{"formula": "tetragonal Cs2GeBr2Cl4", "sg": "I4/mmm", "xc": "r2SCAN+rVV10", "gap slope with pressure [meV/GPa]": -143, "calculated gap slope with log volume [eV]": 2.22, "calculated least direct gap slope with log volume [eV]": 2.22, "hydrostatic bulk modulus [GPa]": 15.5}